Simulation summary

r2SCAN molecular dynamics gives the recoil ejection of HfBr from the surface of a-HfO₂ carrying 6.7 OH nm⁻², 0.8 nm⁻² of which were then replaced by Br (one trajectory at 0 K in a 1.19 nm² cell, HfBr recoiling as a unit along the outward normal with 15.79 eV, with 6 Hf-O bonds to the surface and Hf 2.37 Å under the highest atom, departing fragment: kicked atoms with clinging ligands, less any broken away) (remark: may be off, as the trajectory didn't conserve energy well; a learned potential made the glass) a retarding force on the leaving fragment at 150.11 fs of 1.65 eV/Å, a retarding force on the leaving fragment at 184.43 fs of -2.01 eV/Å, a retarding force on the leaving fragment at 214.43 fs of -0.24 eV/Å, a retarding force on the leaving fragment at 243.85 fs of 0.35 eV/Å and a retarding force on the leaving fragment at 274.93 fs of 3.12 eV/Å.